When β-sodium gallate(010) surface (3.6 Å slab) is calculated with BEEF-vdW (remark: doubtful: it includes the strain energy of another functional's geometry), the surface energy is 1.1 J/m².
We ran hybrid DFT (HSE06) on Ba2H3I(11-20) surface [P-3m1, No. 164] (8.9 Å slab) and found that its surface energy is 0.4 J/m².
We ran vdW-DF-C09 on NiPtW(110) surface [I4mm, No. 107] (7.7 Å slab) (remark: doubtful: it includes the strain energy of another functional's geometry) and found that its surface energy is 3.3 J/m².
We ran DFT (PBEsol) on Mn2Rb3Br7(100) surface [I4/mmm, No. 139] (7.9 Å slab) (remark: not the ground state) and found that its surface energy is 0.2 J/m².
When TiZr2N(100) surface [Immm, No. 71] (9.9 Å slab) is calculated with DFT (LDA) (remark: doubtful: it includes the strain energy of another functional's geometry), the surface energy is 2.5 J/m².
When PdIrSi2(010) surface [P21/m, No. 11] (5.3 Å slab) is calculated with PET-OMat-S (machine-learned potential), the surface energy is 1.6 J/m².
We ran r2SCAN+D3(BJ)-ATM+SOC on the (11-20) surface of V2CSn MAX phase [P63/mmc] (7.7 Å film) (remark: doubtful: it includes the strain energy of another functional's geometry) and found that its surface energy is 2.3 J/m².
When In2IrLa(010) surface [Cmcm, No. 63] (15.3 Å slab) is calculated with DFT (PBEsol), the surface energy is 1.0 J/m².